Task: estimate the r2SCAN+rVV10 result for (H3O)C2O2Cl2F·5H2O (P-1, triclinic).
Answer: H–O nearest-neighbor distance 0.98 Å, C–O nearest-neighbor distance 1.24 Å, C–F nearest-neighbor distance 1.35 Å and C–Cl nearest-neighbor distance 1.77 Å

Q: What does r2SCAN shifted to the HSE06 gap+SOC give for cesium bismuth indium bromide (CsBiIn2Br6) (R3, rhombohedral)?
A: The theoretical E_onset − Eg is 0.08 eV, the optical absorption edge at 10 μm⁻¹ (direct transitions only) is 2.08 eV, the 589 nm absorption coefficient due to k-conserving transitions is 11 per μm and the ideal PCE at 0.5 μm absorber thickness (direct transitions only) is 30.0 %.